First-principles data

MgAl2Se4 (I-42m) was studied in evGW0@r2SCAN, where its calculated band gap equals 3.96 eV. Within HLE17, a (11-20)-oriented surface of AlIn4P4Sb (Cm, monoclinic) (slab thickness = 8.4 Å) is found to have a calculated band gap of 1.45 eV. Within r2SCAN meta-GGA, a (110)-oriented surface of CrH6Rb3 (Fm-3m, cubic) (slab thickness = 6.2 Å) is found to have a calculated band gap of 2.44 eV. The (11-20) surface of Pt2ZnGe2 (P-3m1) (8.6 Å film) was studied in LDA (VWN), where its calculated band gap equals 0.00 eV.